crystal & system & method & remark & result \\
\hline
amorphous In-Ga-Zn-O (In:Ga:Zn = 10:1:1) & In atom (bonded to 4 O; to 5 O without the defect; 3.63 Å from the defect) at an O vacancy holding one H (charge +1; as H on metal; the missing O was bonded to 4 In; nearest metals In at 2.1 Å, In at 2.2 Å, In at 2.3 Å, In at 2.6 Å and In at 3.5 Å) & LAK on r2SCAN geometries & such values missed their lab check, which had only other elements; a learned potential made the glass & quadrupole coupling C_Q of ¹¹⁵In -291 MHz \\
amorphous indium gallium oxide with an atomic In:Ga ratio of 1:2 & In atom (neighbours O at 2.19, 2.21, 2.23, 2.28 and 2.30 Å; H at 1.87 Å; nearest metal Ga at 3.14 Å; 1.87 Å from the defect) at interstitial H (charge -1; as H on metal; nearest metals In at 1.9 Å, In at 1.9 Å, Ga at 2.7 Å, Ga at 2.8 Å and Ga at 3.3 Å) & HSE06 on r2SCAN geometries & such values missed their lab check, which had only other elements; a learned potential made the glass; usually not the lowest form at this charge; the sign means little, as η is near 1 & quadrupole coupling C_Q of ¹¹⁵In 213 MHz; field-gradient asymmetry η 0.94 \\
amorphous indium zinc oxide with an atomic In:Zn ratio of 1:1 & In atom (bonded to 5 O; to 6 O without the defect; 2.75 Å from the defect) at interstitial H (charge -1; as a hydroxyl; nearest metals Zn at 2.7 Å, In at 2.7 Å, In at 2.8 Å, Zn at 2.8 Å and In at 3.0 Å) & HSE06 on r2SCAN geometries & such values missed their lab check, which had only other elements; a learned potential made the glass; it may ionize in a larger cell; metals trap two of the electrons, and in HSE06 such forms are almost never as stable as charge +1; includes a lasting rearrangement of the glass & quadrupole coupling C_Q of ¹¹⁵In -347 MHz \\
amorphous In-Ga-Zn-O (In:Ga:Zn = 1:3:2) & In atom (bonded to 5 O at 2.04 to 2.27 Å), pristine, quenched model 4 & r2SCAN with semicore states & such values missed their lab check, which had only other elements; a learned potential made the glass & quadrupole coupling C_Q of ¹¹⁵In -162 MHz \\
InGaZnO$_{4}$ (amorphous) & In atom (bonded to 5 O; 3.41 Å from the defect) at an O vacancy (charge 0; the missing O was bonded to 1 Ga and 3 Zn; nearest metals Zn at 1.7 Å, Zn at 1.8 Å, Ga at 1.8 Å, Zn at 2.6 Å and In at 3.4 Å) & r2SCAN meta-GGA & such values missed their lab check, which had only other elements; a learned potential made the glass & quadrupole coupling C_Q of ¹¹⁵In -104 MHz; field-gradient asymmetry η 0.82 \\
amorphous In-Ga-Zn oxide (In:Ga:Zn = 3:1:2) & In atom (bonded to 4 O; 3.01 Å from the defect) at an O vacancy holding one H (charge -1; as H on metal; the missing O was bonded to 3 In; nearest metals In at 1.5 Å, In at 2.2 Å, Ga at 2.5 Å, In at 2.7 Å and In at 3.5 Å) & LAK on r2SCAN geometries & such values missed their lab check, which had only other elements; a learned potential made the glass; it may ionize in a larger cell; metals trap two of the electrons, and in HSE06 such forms are almost never as stable as charge +1; includes a lasting rearrangement of the glass & quadrupole coupling C_Q of ¹¹⁵In 238 MHz \\
amorphous In-Ga-Zn-O (In:Ga:Zn = 2:1:2) & In atom (bonded to 5 O; 4.00 Å from the defect) at an O vacancy holding one H (charge -1; as H on metal; the missing O was bonded to 3 In; nearest metals In at 2.1 Å, In at 2.1 Å, In at 2.2 Å, Ga at 3.3 Å and In at 3.3 Å) & LAK on r2SCAN geometries & such values missed their lab check, which had only other elements; a learned potential made the glass; metals trap two of the electrons, and in HSE06 such forms are almost never as stable as charge +1 & quadrupole coupling C_Q of ¹¹⁵In 227 MHz \\
amorphous In-Zn oxide (In:Zn = 5:1) & In atom (bonded to 6 O; 3.77 Å from the defect) at an O vacancy (charge 0; the missing O was bonded to 4 In; nearest metals In at 2.0 Å, In at 2.1 Å, In at 2.3 Å, In at 2.4 Å and In at 3.5 Å) & HSE06 on r2SCAN geometries & such values missed their lab check, which had only other elements; a learned potential made the glass; it may ionize in a larger cell & quadrupole coupling C_Q of ¹¹⁵In -118 MHz \\
In$_{2}$O$_{3}$ (amorphous) & In atom (bonded to 5 O at 2.07 to 2.30 Å), pristine, quenched model 3 & HSE06 on r2SCAN geometries & such values missed their lab check, which had only other elements; a learned potential made the glass; the sign means little, as η is near 1 & quadrupole coupling C_Q of ¹¹⁵In -243 MHz \\
amorphous In-Ga-Zn-O (In:Ga:Zn = 4:2:3) & In atom (with a share of the trapped electrons; neighbours O at 2.09, 2.11, 2.16 and 2.30 Å; nearest metal In at 2.80 Å; 2.07 Å from the defect) at an O vacancy holding one H (charge -1; as H on metal; the missing O was bonded to 2 In and 1 Zn; nearest metals In at 1.7 Å, In at 2.1 Å, Zn at 2.1 Å, In at 3.4 Å and In at 3.5 Å) & HSE06 on r2SCAN geometries & such values missed their lab check, which had only other elements; a learned potential made the glass; metals trap two of the electrons, and in HSE06 such forms are almost never as stable as charge +1 & quadrupole coupling C_Q of ¹¹⁵In -212 MHz; field-gradient asymmetry η 0.54 \\
amorphous indium gallium oxide with an atomic In:Ga ratio of 2:1 & In atom (bonded to 6 O; 2.71 Å from the defect) at interstitial H (charge +1; as a hydroxyl; nearest metals In at 2.4 Å, In at 2.6 Å, In at 2.7 Å, In at 2.7 Å and Ga at 2.9 Å) & r2SCAN meta-GGA & such values missed their lab check, which had only other elements; a learned potential made the glass & quadrupole coupling C_Q of ¹¹⁵In -257 MHz; field-gradient asymmetry η 0.82 \\
amorphous In-Ga-Zn-O (In:Ga:Zn = 3:1:1) & In atom (bonded to 5 O at 2.06 to 2.19 Å), pristine, quenched model 3 & HSE06 on r2SCAN geometries & such values missed their lab check, which had only other elements; a learned potential made the glass & quadrupole coupling C_Q of ¹¹⁵In 95 MHz \\
amorphous In-Ga-Zn-O (In:Ga:Zn = 5:1:6) & In atom (bonded to 6 O at 2.05 to 2.43 Å), pristine, quenched model 2 & r2SCAN meta-GGA & such values missed their lab check, which had only other elements; a learned potential made the glass & quadrupole coupling C_Q of ¹¹⁵In -239 MHz; field-gradient asymmetry η 0.66 \\
amorphous In-Ga-Zn-O (In:Ga:Zn = 1:2:1) & In atom (bonded to 6 O at 2.07 to 2.47 Å), pristine, quenched model 3 & r2SCAN with semicore states & such values missed their lab check, which had only other elements; a learned potential made the glass; the sign means little, as η is near 1 & quadrupole coupling C_Q of ¹¹⁵In 261 MHz \\
amorphous In-Ga-Zn-O (In:Ga:Zn = 2:1:1) & In atom (with a share of the trapped electrons; neighbours O at 2.15, 2.20 and 2.36 Å; nearest metal Ga at 2.71 Å; 1.49 Å from the defect) at an O vacancy (charge 0; the missing O was bonded to 1 In and 2 Ga; nearest metals In at 1.5 Å, Ga at 1.7 Å, Ga at 2.8 Å, Zn at 3.2 Å and Zn at 3.3 Å) & r2SCAN meta-GGA & such values missed their lab check, which had only other elements; a learned potential made the glass & quadrupole coupling C_Q of ¹¹⁵In -405 MHz; field-gradient asymmetry η 0.39 \\
amorphous In-Ga-Zn oxide (In:Ga:Zn = 1:1:4) & In atom (bonded to 5 O; to 6 O without the defect; 3.77 Å from the defect) at interstitial H (charge -1; as H on metal; nearest metals Zn at 1.6 Å, Zn at 1.7 Å, Zn at 2.9 Å, Ga at 3.2 Å and In at 3.5 Å) & HSE06 on r2SCAN geometries & such values missed their lab check, which had only other elements; a learned potential made the glass; usually not the lowest form at this charge; includes a lasting rearrangement of the glass & quadrupole coupling C_Q of ¹¹⁵In -225 MHz \\
amorphous indium zinc oxide with an atomic In:Zn ratio of 2:1 & In atom (bonded to 5 O at 2.08 to 2.27 Å), pristine, quenched model 2 & HSE06 on r2SCAN geometries & such values missed their lab check, which had only other elements; a learned potential made the glass & quadrupole coupling C_Q of ¹¹⁵In 299 MHz \\
amorphous In-Ga-Zn-O (In:Ga:Zn = 4:1:1) & In atom (bonded to 5 O; 2.48 Å from the defect) at an O vacancy (charge +2; the missing O was bonded to 3 In and 1 Zn; nearest metals In at 2.4 Å, In at 2.4 Å, In at 2.5 Å, Zn at 2.5 Å and Zn at 3.2 Å) & r2SCAN meta-GGA & such values missed their lab check, which had only other elements; a learned potential made the glass & quadrupole coupling C_Q of ¹¹⁵In 452 MHz; field-gradient asymmetry η 0.38 \\
amorphous In-Ga-Zn-O (In:Ga:Zn = 2:2:1) & In atom (with a share of the trapped electrons; neighbours O at 2.13, 2.21, 2.25, 2.37 and 2.45 Å; nearest metal Ga at 2.59 Å; 3.74 Å from the defect) at interstitial H (charge -1; as a hydroxyl; nearest metals Zn at 2.3 Å, Zn at 2.4 Å, Ga at 2.7 Å, Zn at 2.7 Å and Ga at 2.7 Å) & HSE06 on r2SCAN geometries & such values missed their lab check, which had only other elements; a learned potential made the glass; the structure isn't a minimum in HSE06; metals trap two of the electrons, and in HSE06 such forms are almost never as stable as charge +1 & quadrupole coupling C_Q of ¹¹⁵In 306 MHz; field-gradient asymmetry η 0.69 \\
amorphous indium gallium oxide with an atomic In:Ga ratio of 1:5 & In atom (bonded to 6 O at 2.09 to 2.39 Å), pristine, quenched model 2 & HSE06 on r2SCAN geometries & such values missed their lab check, which had only other elements; a learned potential made the glass & quadrupole coupling C_Q of ¹¹⁵In 254 MHz \\
amorphous In-Ga oxide (In:Ga = 1:1) & In atom (bonded to 6 O; 3.45 Å from the defect) at an O vacancy holding two H (charge 0; as two H on metals; the missing O was bonded to 1 In and 2 Ga; nearest metals Ga at 1.8 Å, In at 2.1 Å, Ga at 2.9 Å, Ga at 3.0 Å and Ga at 3.3 Å) & HSE06 on r2SCAN geometries & such values missed their lab check, which had only other elements; a learned potential made the glass; includes a lasting rearrangement of the glass & quadrupole coupling C_Q of ¹¹⁵In -272 MHz \\
amorphous In-Ga-Zn-O (In:Ga:Zn = 1:3:6) & In atom (bonded to 4 O; 3.65 Å from the defect) at an O vacancy holding one H (charge -1; as H on metal; the missing O was bonded to 2 Ga and 2 Zn; nearest metals Ga at 1.3 Å, Zn at 1.8 Å, Zn at 2.0 Å, Zn at 3.1 Å and Ga at 3.6 Å) & r2SCAN meta-GGA & such values missed their lab check, which had only other elements; a learned potential made the glass; metals trap two of the electrons, and in HSE06 such forms are almost never as stable as charge +1; includes a lasting rearrangement of the glass & quadrupole coupling C_Q of ¹¹⁵In -225 MHz; field-gradient asymmetry η 0.81 \\
amorphous In-Ga-Zn-O (In:Ga:Zn = 1:4:1) & In atom (bonded to 5 O at 2.03 to 2.35 Å), pristine, quenched model 2 & HSE06 on r2SCAN geometries & such values missed their lab check, which had only other elements; a learned potential made the glass & quadrupole coupling C_Q of ¹¹⁵In -316 MHz \\
amorphous indium gallium oxide with an atomic In:Ga ratio of 3:1 & In atom (bonded to 6 O; 2.96 Å from the defect) at an O vacancy holding two H (charge +2; as one H on metal and a hydroxyl; the missing O was bonded to 1 In and 2 Ga; nearest metals Ga at 1.7 Å, Ga at 2.2 Å, In at 2.4 Å, In at 3.2 Å and Ga at 3.4 Å) & HSE06 on r2SCAN geometries & such values missed their lab check, which had only other elements; a learned potential made the glass; includes a lasting rearrangement of the glass & quadrupole coupling C_Q of ¹¹⁵In 226 MHz \\